{"compound": "ScVIr2Sb2", "space_group": "Pmn21", "method": "r2SCAN", "modulus of the vanadium nuclear quadrupole coupling e²Qq/h [MHz]": 1.67, "position of the highest-frequency peak in the vanadium NQR spectrum [MHz]": 0.357}
{"compound": "Nb2Cr3Mn", "space_group": "P63/mmc", "method": "r2SCAN", "modulus of the chromium nuclear quadrupole coupling e²Qq/h [MHz]": 3.47, "position of the highest-frequency peak in the chromium NQR spectrum [MHz]": 1.83, "zz component of the Mn electric-field-gradient tensor in its principal axis system [×10²¹ V/m²]": -2.48, "asymmetry parameter η of the Mn EFG tensor": 0.14, "modulus of the manganese nuclear quadrupole coupling e²Qq/h [MHz]": 19.8, "position of the highest-frequency peak in the manganese NQR spectrum [MHz]": 5.91}
{"compound": "CaMgGa6", "space_group": "Pmm2", "method": "r2SCAN", "modulus of the magnesium nuclear quadrupole coupling e²Qq/h [MHz]": 1.46, "position of the highest-frequency peak in the magnesium NQR spectrum [MHz]": 0.437}
{"compound": "ThGeTe", "space_group": "I4/mmm", "method": "r²SCAN+rVV10", "modulus of the germanium nuclear quadrupole coupling e²Qq/h [MHz]": 103, "position of the highest-frequency peak in the germanium NQR spectrum [MHz]": 16.4, "zz component of the Te electric-field-gradient tensor in its principal axis system [×10²¹ V/m²]": -2.61, "asymmetry parameter η of the Te EFG tensor": 0.00}
{"compound": "Ti2FeCoPt2Al2", "space_group": "P-4m2", "method": "r2SCAN", "modulus of the aluminum nuclear quadrupole coupling e²Qq/h [MHz]": 0.980, "position of the highest-frequency peak in the aluminum NQR spectrum [MHz]": 0.271}
{"compound": "Ga2HfBr4Cl2", "space_group": "C2/m", "method": "r²SCAN+rVV10", "modulus of the hafnium nuclear quadrupole coupling e²Qq/h [MHz]": 1068, "position of the highest-frequency peak in the hafnium NQR spectrum [MHz]": 228, "zz component of the Br electric-field-gradient tensor in its principal axis system [×10²¹ V/m²]": -10.9, "asymmetry parameter η of the Br EFG tensor": 0.60, "modulus of the bromine nuclear quadrupole coupling e²Qq/h [MHz]": 81.6, "position of the highest-frequency peak in the bromine NQR spectrum [MHz]": 43.2}
{"compound": "K2CrHf2Se6", "space_group": "C2/m", "method": "r²SCAN+rVV10", "modulus of the chromium nuclear quadrupole coupling e²Qq/h [MHz]": 25.4, "position of the highest-frequency peak in the chromium NQR spectrum [MHz]": 12.9, "zz component of the Hf electric-field-gradient tensor in its principal axis system [×10²¹ V/m²]": -5.97, "asymmetry parameter η of the Hf EFG tensor": 0.45, "modulus of the hafnium nuclear quadrupole coupling e²Qq/h [MHz]": 486, "position of the highest-frequency peak in the hafnium NQR spectrum [MHz]": 102}
{"compound": "Hf3CuBi", "space_group": "C2/m", "method": "r2SCAN", "modulus of the bismuth nuclear quadrupole coupling e²Qq/h [MHz]": 178, "position of the highest-frequency peak in the bismuth NQR spectrum [MHz]": 28.9}
{"compound": "Rb2NiS2", "space_group": "Immm", "method": "r²SCAN+rVV10", "modulus of the nickel nuclear quadrupole coupling e²Qq/h [MHz]": 52.1, "position of the highest-frequency peak in the nickel NQR spectrum [MHz]": 26.0, "zz component of the S electric-field-gradient tensor in its principal axis system [×10²¹ V/m²]": -7.04, "asymmetry parameter η of the S EFG tensor": 0.36, "modulus of the sulfur nuclear quadrupole coupling e²Qq/h [MHz]": 11.8, "position of the highest-frequency peak in the sulfur NQR spectrum [MHz]": 6.04}
{"compound": "BaMg2Sn4", "space_group": "Immm", "method": "r2SCAN", "modulus of the magnesium nuclear quadrupole coupling e²Qq/h [MHz]": 3.63, "position of the highest-frequency peak in the magnesium NQR spectrum [MHz]": 1.06}
{"compound": "KSr(BH4)3", "space_group": "Pna21", "method": "r2SCAN", "modulus of the strontium nuclear quadrupole coupling e²Qq/h [MHz]": 10.4, "position of the highest-frequency peak in the strontium NQR spectrum [MHz]": 1.59}
{"compound": "Na2BSO4F3", "space_group": "P-1", "method": "r2SCAN", "modulus of the sulfur nuclear quadrupole coupling e²Qq/h [MHz]": 8.71, "position of the highest-frequency peak in the sulfur NQR spectrum [MHz]": 4.36}
{"compound": "Ti3Co2Sn3", "space_group": "P-62m", "method": "r2SCAN", "modulus of the cobalt nuclear quadrupole coupling e²Qq/h [MHz]": 19.1, "position of the highest-frequency peak in the cobalt NQR spectrum [MHz]": 4.09, "zz component of the Sn electric-field-gradient tensor in its principal axis system [×10²¹ V/m²]": -11.9, "asymmetry parameter η of the Sn EFG tensor": 0.56}
{"compound": "BaSrSeF2", "space_group": "P4mm", "method": "r²SCAN+rVV10", "modulus of the strontium nuclear quadrupole coupling e²Qq/h [MHz]": 13.1, "position of the highest-frequency peak in the strontium NQR spectrum [MHz]": 2.18, "zz component of the Se electric-field-gradient tensor in its principal axis system [×10²¹ V/m²]": 0.136, "asymmetry parameter η of the Se EFG tensor": 0.00, "zz component of the F electric-field-gradient tensor in its principal axis system [×10²¹ V/m²]": 1.09, "asymmetry parameter η of the F EFG tensor": 0.08}
{"compound": "NiPtCuGa", "space_group": "Pmmm", "method": "r2SCAN", "modulus of the copper nuclear quadrupole coupling e²Qq/h [MHz]": 19.2, "position of the highest-frequency peak in the copper NQR spectrum [MHz]": 10.1, "zz component of the Ga electric-field-gradient tensor in its principal axis system [×10²¹ V/m²]": 2.26, "asymmetry parameter η of the Ga EFG tensor": 0.30, "modulus of the gallium nuclear quadrupole coupling e²Qq/h [MHz]": 9.35, "position of the highest-frequency peak in the gallium NQR spectrum [MHz]": 4.75}
{"compound": "NbVB4", "space_group": "P6/mmm", "method": "r2SCAN", "modulus of the vanadium nuclear quadrupole coupling e²Qq/h [MHz]": 1.75, "position of the highest-frequency peak in the vanadium NQR spectrum [MHz]": 0.375, "zz component of the B electric-field-gradient tensor in its principal axis system [×10²¹ V/m²]": 0.20, "asymmetry parameter η of the B EFG tensor": 0.00, "modulus of the boron nuclear quadrupole coupling e²Qq/h [MHz]": 0.198, "position of the highest-frequency peak in the boron NQR spectrum [MHz]": 0.099}